Computed values

chalcopyrite-type zinc tin antimonide(110); RPBE (remark: on (110), C next to Sn, O to Sb and Zn); E_TS for CO2 dissociation in RPBE: 1.82 eV